First-principles data

At the a collision-limit estimate on ωB97M(2)//PBE0-D3(BJ) level, the gas-phase reaction Pt(PF3)4 → Pt(PF3)3 + PF3 (remark: not checked against measurements) shows a log10 of an upper bound on the high-pressure rate constant in s⁻¹ (200 °C) of 7.5, a log10 of an upper bound on the high-pressure rate constant in s⁻¹ (300 °C) of 9.9 and a log10 of an upper bound on the high-pressure rate constant in s⁻¹ (400 °C) of 11.6.
At the a collision-limit estimate on PBE0-D3(BJ) level, the gas-phase reaction HfCl3(NH2) → HfCl3 + NH2 (remark: not checked against measurements) shows a log10 of an upper bound on the high-pressure rate constant in s⁻¹ (200 °C) of -30.8, a log10 of an upper bound on the high-pressure rate constant in s⁻¹ (300 °C) of -22.5 and a log10 of an upper bound on the high-pressure rate constant in s⁻¹ (400 °C) of -16.7.
At the a collision-limit estimate on PBE0-D3(BJ) level, the gas-phase reaction Ir(dmap)3 → Ir(dmap)2 + dmap (dmap: 1-dimethylamino-2-propoxo) (remark: not checked against measurements; the functionals disagree widely) shows a log10 of an upper bound on the high-pressure rate constant in s⁻¹ (200 °C) of 1.3, a log10 of an upper bound on the high-pressure rate constant in s⁻¹ (300 °C) of 5.0 and a log10 of an upper bound on the high-pressure rate constant in s⁻¹ (400 °C) of 7.7.
According to a collision-limit estimate on r²SCAN-D4//PBE0-D3(BJ), the gas-phase reaction Ga(allyl)Cl2 → GaCl2 + allyl (remark: not checked against measurements) has a log10 of an upper bound on the high-pressure rate constant in s⁻¹ (200 °C) of -5.4, a log10 of an upper bound on the high-pressure rate constant in s⁻¹ (300 °C) of -1.2 and a log10 of an upper bound on the high-pressure rate constant in s⁻¹ (400 °C) of 1.7.
According to a collision-limit estimate on CCSD(T)//PBE0-D3(BJ), the gas-phase reaction ZrI(OMe)3 → ZrI(OMe)2 + OMe (remark: not checked against measurements) has a log10 of an upper bound on the high-pressure rate constant in s⁻¹ (200 °C) of -33.7, a log10 of an upper bound on the high-pressure rate constant in s⁻¹ (300 °C) of -24.4 and a log10 of an upper bound on the high-pressure rate constant in s⁻¹ (400 °C) of -17.9.
At the a collision-limit estimate on ωB97M-V//PBE0-D3(BJ) level, the gas-phase reaction Ru(PhEt)(chd) → Ru(chd) + PhEt (PhEt: ethylbenzene, chd: 1,3-cyclohexadiene) (remark: not checked against measurements; unsure, as CCSD(T) disagrees) shows a log10 of an upper bound on the high-pressure rate constant in s⁻¹ (200 °C) of -13.8, a log10 of an upper bound on the high-pressure rate constant in s⁻¹ (300 °C) of -7.9 and a log10 of an upper bound on the high-pressure rate constant in s⁻¹ (400 °C) of -3.8.
According to a collision-limit estimate on PBE0-D3(BJ), the gas-phase reaction Ca(MeCp)2 → Ca(MeCp) + MeCp (remark: not checked against measurements) has a log10 of an upper bound on the high-pressure rate constant in s⁻¹ (200 °C) of -20.6, a log10 of an upper bound on the high-pressure rate constant in s⁻¹ (300 °C) of -13.5 and a log10 of an upper bound on the high-pressure rate constant in s⁻¹ (400 °C) of -8.5.
At the a collision-limit estimate on ωB97M-V//PBE0-D3(BJ) level, the gas-phase reaction [ZnMe(OiPr)]2 → 2 ZnMe(OiPr) (remark: not checked against measurements) shows a log10 of an upper bound on the high-pressure rate constant in s⁻¹ (200 °C) of 2.0, a log10 of an upper bound on the high-pressure rate constant in s⁻¹ (300 °C) of 5.1 and a log10 of an upper bound on the high-pressure rate constant in s⁻¹ (400 °C) of 7.2.
According to a collision-limit estimate on r²SCAN-D4//PBE0-D3(BJ), the gas-phase reaction Si(NMe2)3(NEt2) → Si(NMe2)3 + NEt2 (remark: not checked against measurements) has a log10 of an upper bound on the high-pressure rate constant in s⁻¹ (200 °C) of -18.9, a log10 of an upper bound on the high-pressure rate constant in s⁻¹ (300 °C) of -11.9 and a log10 of an upper bound on the high-pressure rate constant in s⁻¹ (400 °C) of -7.0.
At the a collision-limit estimate on ωB97M(2)//PBE0-D3(BJ) level, the gas-phase reaction SiHMe(OEt)2 → SiMe(OEt)2 + H (remark: not checked against measurements) shows a log10 of an upper bound on the high-pressure rate constant in s⁻¹ (200 °C) of -27.4, a log10 of an upper bound on the high-pressure rate constant in s⁻¹ (300 °C) of -19.7 and a log10 of an upper bound on the high-pressure rate constant in s⁻¹ (400 °C) of -14.2.
At the a collision-limit estimate on PBE0-D3(BJ) level, the gas-phase reaction [NbF5]2 → 2 NbF5 (remark: not checked against measurements) shows a log10 of an upper bound on the high-pressure rate constant in s⁻¹ (200 °C) of 10.5, a log10 of an upper bound on the high-pressure rate constant in s⁻¹ (300 °C) of 11.9 and a log10 of an upper bound on the high-pressure rate constant in s⁻¹ (400 °C) of 12.9.
According to a collision-limit estimate on ωB97M-V//PBE0-D3(BJ), the gas-phase reaction SeMe(NiPr2) → SeMe + NiPr2 (remark: not checked against measurements) has a log10 of an upper bound on the high-pressure rate constant in s⁻¹ (200 °C) of -1.6, a log10 of an upper bound on the high-pressure rate constant in s⁻¹ (300 °C) of 2.0 and a log10 of an upper bound on the high-pressure rate constant in s⁻¹ (400 °C) of 4.6.
At the a collision-limit estimate on PBE0-D3(BJ) level, the gas-phase reaction Al(triaz)3 → Al(triaz)2 + triaz (triaz: 1,3-diisopropyltriazenido) (remark: not checked against measurements) shows a log10 of an upper bound on the high-pressure rate constant in s⁻¹ (200 °C) of -23.7, a log10 of an upper bound on the high-pressure rate constant in s⁻¹ (300 °C) of -15.5 and a log10 of an upper bound on the high-pressure rate constant in s⁻¹ (400 °C) of -9.7.
According to a collision-limit estimate on CCSD(T)//PBE0-D3(BJ), the gas-phase reaction SbCl3(NH3) → SbCl3 + NH3 (remark: not checked against measurements; at the collision or kT/h limit) has a log10 of an upper bound on the high-pressure rate constant in s⁻¹ (300 °C) of 13.1 and a log10 of an upper bound on the high-pressure rate constant in s⁻¹ (400 °C) of 13.1.
According to a collision-limit estimate on PBE0-D3(BJ), the gas-phase reaction SiHMe3 → SiMe3 + H (remark: not checked against measurements) has a log10 of an upper bound on the high-pressure rate constant in s⁻¹ (200 °C) of -24.4, a log10 of an upper bound on the high-pressure rate constant in s⁻¹ (300 °C) of -17.1 and a log10 of an upper bound on the high-pressure rate constant in s⁻¹ (400 °C) of -12.1.
According to a collision-limit estimate on ωB97M(2)//PBE0-D3(BJ), the gas-phase reaction InCl2(OMe) → InCl2 + OMe (remark: not checked against measurements) has a log10 of an upper bound on the high-pressure rate constant in s⁻¹ (200 °C) of -13.4, a log10 of an upper bound on the high-pressure rate constant in s⁻¹ (300 °C) of -7.8 and a log10 of an upper bound on the high-pressure rate constant in s⁻¹ (400 °C) of -3.9.
At the a collision-limit estimate on PBE0-D3(BJ) level, the gas-phase reaction [La(NCO)3]2 → 2 La(NCO)3 (remark: not checked against measurements; the dimer is a loose pair) shows a log10 of an upper bound on the high-pressure rate constant in s⁻¹ (200 °C) of -5.8, a log10 of an upper bound on the high-pressure rate constant in s⁻¹ (300 °C) of -1.2 and a log10 of an upper bound on the high-pressure rate constant in s⁻¹ (400 °C) of 2.0.
According to a collision-limit estimate on r²SCAN-D4//PBE0-D3(BJ), the gas-phase reaction [La(NEtMe)3]2 → 2 La(NEtMe)3 (remark: not checked against measurements) has a log10 of an upper bound on the high-pressure rate constant in s⁻¹ (200 °C) of -0.7, a log10 of an upper bound on the high-pressure rate constant in s⁻¹ (300 °C) of 3.0 and a log10 of an upper bound on the high-pressure rate constant in s⁻¹ (400 °C) of 5.6.
At the a collision-limit estimate on r²SCAN-D4//PBE0-D3(BJ) level, the gas-phase reaction PCl2Br → PCl2 + Br (remark: not checked against measurements) shows a log10 of an upper bound on the high-pressure rate constant in s⁻¹ (200 °C) of -11.5, a log10 of an upper bound on the high-pressure rate constant in s⁻¹ (300 °C) of -6.7 and a log10 of an upper bound on the high-pressure rate constant in s⁻¹ (400 °C) of -3.3.
At the a collision-limit estimate on PBE0-D3(BJ) level, the gas-phase reaction YCl3(AsH3) → YCl3 + AsH3 (remark: not checked against measurements) shows a log10 of an upper bound on the high-pressure rate constant in s⁻¹ (200 °C) of 8.8, a log10 of an upper bound on the high-pressure rate constant in s⁻¹ (300 °C) of 10.2 and a log10 of an upper bound on the high-pressure rate constant in s⁻¹ (400 °C) of 11.2.
At the a collision-limit estimate on ωB97M-V//PBE0-D3(BJ) level, the gas-phase reaction Ag(OtBu) → Ag + OtBu (remark: not checked against measurements) shows a log10 of an upper bound on the high-pressure rate constant in s⁻¹ (200 °C) of -5.2, a log10 of an upper bound on the high-pressure rate constant in s⁻¹ (300 °C) of -1.5 and a log10 of an upper bound on the high-pressure rate constant in s⁻¹ (400 °C) of 1.2.
According to a collision-limit estimate on r²SCAN-D4//PBE0-D3(BJ), the gas-phase reaction MgCp(vinyl) → MgCp + vinyl (remark: not checked against measurements) has a log10 of an upper bound on the high-pressure rate constant in s⁻¹ (200 °C) of -12.6, a log10 of an upper bound on the high-pressure rate constant in s⁻¹ (300 °C) of -7.3 and a log10 of an upper bound on the high-pressure rate constant in s⁻¹ (400 °C) of -3.6.
At the a collision-limit estimate on ωB97M(2)//PBE0-D3(BJ) level, the gas-phase reaction BCl2(OEt) → BCl2 + OEt (remark: not checked against measurements) shows a log10 of an upper bound on the high-pressure rate constant in s⁻¹ (200 °C) of -43.4, a log10 of an upper bound on the high-pressure rate constant in s⁻¹ (300 °C) of -32.4 and a log10 of an upper bound on the high-pressure rate constant in s⁻¹ (400 °C) of -24.6.
According to a collision-limit estimate on ωB97M-V//PBE0-D3(BJ), the gas-phase reaction Ga(OtBu)3 → Ga(OtBu)2 + OtBu (remark: not checked against measurements) has a log10 of an upper bound on the high-pressure rate constant in s⁻¹ (200 °C) of -21.2, a log10 of an upper bound on the high-pressure rate constant in s⁻¹ (300 °C) of -13.8 and a log10 of an upper bound on the high-pressure rate constant in s⁻¹ (400 °C) of -8.6.